First-principles data

α-aluminum(III) oxide [#167], Au interstitial defect (Au_i), minimum-energy configuration at every charge state by DD-r²SCAN (remark: not checked against measurements) -> lowest eigenvalue of the elastic dipole tensor in charge state +1, with the Fermi level at the VBM (positive for lattice expansion) 31.0 eV, intermediate principal double-force moment of the defect (elastic dipole, positive = expansive), charge +1, Fermi level at the top of the valence band 35.4 eV, largest principal elastic dipole component, q = +1, Fermi level referenced to and set at the VBM (positive sign for lattice dilation) 53.8 eV
baddeleyite-type hafnium(IV) oxide, Mg dopant on a Hf site paired with a Sn dopant on a Hf site (Mg_Hf–Sn_Hf), minimum-energy configuration at every charge state by hybrid DFT (HSE06) (remark: not checked against measurements) -> lowest eigenvalue of the elastic dipole tensor in charge state 0 (positive for lattice expansion) -6.4 eV, intermediate principal elastic dipole component, charge 0 (sign convention: positive = expansive) -2.4 eV, elastic dipole tensor, max. principal value (q = 0, > 0 for expansion) 4.6 eV